DFT results

Crystal  Case  Theory  Remark  Result
m-HfO2(-111) surface with mixed hydroxylation, 2.3 bridging and 2.3 terminal OH per nm²  reaction O-H* + VCl4 → O-VCl3* + HCl (first ligand exchange), cell cross-section 1.31 nm² parallel to the surface  RPBE//r²SCAN+rVV10  r2SCAN+rVV10 missed its lab check on barriers; a higher saddle may lie on the way; a lower path may exist; no saddle was found; other bonds change too  activation barrier (from the start of the path) 0.56 eV
H-terminated InN(0001)  reaction GeH4(g) + H* → GeH3* + H2(g) (exchange with a surface group; the molecule's H atom bonds to the surface group's H atom, and the rest of the molecule stays on the surface) at a surface In atom, H-covered to 0.75 monolayer, 1.30 nm² periodic surface cell  rev-vdW-DF2//r²SCAN+rVV10  not checked against measurements  activation barrier (from the adsorbed state) 0.75 eV; transition-state energy (relative to the separated reactants) 0.28 eV; reverse barrier (from the adsorbed products) 0.88 eV
bare InP(110)  reaction In(CH3)3(g) → In(CH3)2* + CH3* (dissociative adsorption; In(CH3)2 goes to the P atom and CH3 to the In atom) at two top atoms that face each other across a trough (bare In and bare P), calculated in a cell of 1.47 square nanometers  RPBE//r²SCAN+rVV10  r2SCAN+rVV10 missed its lab check on barriers; a barrierless path may exist; a higher saddle may lie on the way; a lower path may exist; the saddle covers only a later part of the step; the saddle may be that of another motion  activation barrier (from the start of the path) 0.08 eV; transition-state energy (relative to the separated reactants) -0.13 eV
β-Si3N4(0001) with 6.0 NH2 and 6.0 NH per nm²  etch step (*N)2(*NH)SiF + HF(g) → (*N)2SiF2···*NH2 (HF adding across the Si-N back bond (to *NH); biaxially strained by -4%), 1.38 nm² cell  rev-vdW-DF2//r²SCAN+rVV10  r2SCAN+rVV10 missed its lab check on barriers; a lower path may exist  activation barrier (from the adsorbed state) 1.68 eV
single-silanol-terminated (101) surface of α-cristobalite SiO2 with a hydroxyl density of 4.9 nm⁻²  etch step (*NH)SiF(CH3)2 + HCl(g) → *NH2 + SiClF(CH3)2(g) (HCl breaking the last Si-N back bond), computational cell spanning 1.63 nm² in the surface plane  RPBE//r²SCAN+rVV10  r2SCAN+rVV10 missed its lab check on barriers; a higher saddle may lie on the way; the saddle covers only a later part of the step  activation barrier (from the adsorbed state) 0.76 eV; transition-state energy (relative to the separated reactants) 0.52 eV
glassy GeO2  reaction Ge-O + NH3 → Ge-NH2 + H-O of one molecule with one Ge-O bond, d(Ge–O) = 1.76 Å for one typical bond, attacked Ge: O at 1.76, 1.76, 1.76, 1.77 Å, leaving O: 2 Ge, angle to the bond 126°  rev-vdW-DF2 on r²SCAN+rVV10 geometries  barely checked against measurements; a learned potential made the glass; other bonds change too; probably about 0.2 eV too low, to judge by coupled cluster on molecules; the highest of 2 saddles; includes the molecule's move from another atom, where it may react more easily; a higher saddle may lie on the way  activation barrier (from the molecule's lowest state beside the bond) 1.70 eV
H-terminated GaN(000-1)  reaction AlCH3(g) + H* → AlH(CH3)* (insertion in a surface bond) at a surface N atom, H-covered to 0.75 monolayer, 1.05 nm² periodic surface cell  HSE06-D3(BJ)//r²SCAN+rVV10  not checked against measurements  activation barrier (from the adsorbed state) 1.02 eV; transition-state energy (relative to the separated reactants) -0.83 eV; reverse barrier 2.15 eV
bare Co(0001) surface  reaction WCl5 → WCl4* + Cl* (dissociative adsorption), cell cross-section 0.84 nm² parallel to the surface  RPBE//r²SCAN+rVV10  r2SCAN+rVV10 missed its lab check on barriers; its electronic state is in doubt  activation barrier (from the adsorbed state) 0.12 eV; reverse barrier 0.17 eV
LaF3 (0001) surface  ligand transfer F* + AlH(CH3)2 → H* + AlF(CH3)2, which hands H to a top La atom (originally bonded to 9 F), simulation cell with a 1.33 nm² cross-section parallel to the surface  r²SCAN+rVV10  this method missed its lab check on barriers; a higher saddle may lie on the way; a lower path may exist; other bonds change too; the barrier may be largely the molecule's release from another site; the saddle may be that of another motion  activation barrier (from the adsorbed state) 0.90 eV; transition-state energy (relative to the separated reactants) -0.91 eV; reverse barrier (from the adsorbed products) 0.32 eV; overall barrier (largest rise from any state to a later one, desorption included) 2.32 eV
adsorbate-free m-WO3(001)  etch step CHF3(g) → CHF2 (on 1 O) + F (on 1 W) (CHF3 breaking its C-F bond), simulation cell with a 1.08 nm² cross-section parallel to the surface  rev-vdW-DF2//r²SCAN+rVV10  not checked against measurements; a lower path may exist  activation barrier (from the adsorbed state) 1.58 eV; transition-state energy (relative to the separated reactants) 1.20 eV; reverse barrier 1.54 eV; overall barrier (largest rise from any state to a later one) 1.58 eV
H:Si(100)-2×1 with both atoms of every dimer singly terminated  reaction Si-H* + SiH2(NEt2)2 → Si-NEt2* + SiH3(NEt2) (ligand's swap with surface hydrogen), calculated in a cell of 1.18 square nanometers  RPBE//r²SCAN+rVV10  not checked against measurements; a higher saddle may lie on the way; a lower path may exist; crowded by its periodic images  activation barrier (from the adsorbed state) 2.02 eV; transition-state energy (relative to the separated reactants) 2.52 eV; reverse barrier (from the adsorbed products) 1.73 eV; overall barrier (largest rise from any state to a later one, desorption included) 2.52 eV
clean GaAs(110)  reaction AsH3(g) → AsH2* + H* (dissociative adsorption; AsH2 goes to the Al atom and H to the As atom) at two bonded surface atoms (bare Al and bare As), 1.35 nm² cell  ωB97M-V//r²SCAN+rVV10  r2SCAN+rVV10 missed its lab check on barriers; a higher saddle may lie on the way  activation barrier (from the adsorbed state) 1.42 eV; transition-state energy (relative to the separated reactants) 0.61 eV; reverse barrier 0.94 eV
InAs(001)-β2(2×4), clean  reaction Si2H6(g) → SiH3* + SiH3* (dissociative adsorption; SiH3 goes to the In atom and SiH3 to the As atom) at a threefold atom at the trench's edge and the dimer atom that it bears (bare In and bare As), cell cross-section 2.96 nm² parallel to the surface  r²SCAN+rVV10  this method missed its lab check on barriers  activation barrier (from the adsorbed state) 1.52 eV; transition-state energy (relative to the separated reactants) 0.95 eV; overall barrier (largest rise from any state to a later one) 1.52 eV
bare Al(111) surface  reaction Co(C5H5)(CO)* → Co(C5H5)* + CO* (further dissociation; following CoCp(CO)2 → Co(C5H5)(CO)* + CO*; the grafted Co is bonded to three Al of the surface), cell cross-section 1.10 nm² parallel to the surface  r²SCAN+rVV10  not checked against measurements  activation barrier 0.62 eV; reverse barrier 0.20 eV
otherwise H-passivated Ge(001)-2×1 surface  reaction I* + H* → HI(g) (recombinative desorption) at neighbouring atoms of two dimers in one row (Ge-I and Ge-H), cell cross-section 2.56 nm² parallel to the surface  r²SCAN+rVV10  this method missed its lab check on barriers; no saddle was found  activation barrier 2.68 eV
ZnF2 (110) surface  ligand transfer F* + SiCl3(CH3) → Cl* + SiFCl2(CH3), which hands Cl to a top Zn atom (originally bonded to 5 F), simulation cell with a 1.65 nm² cross-section parallel to the surface  ωB97M-V//r²SCAN+rVV10  r2SCAN+rVV10 missed its lab check on barriers  activation barrier (from the adsorbed state) 0.74 eV; transition-state energy (relative to the separated reactants) -0.21 eV; reverse barrier (from the adsorbed products) 1.02 eV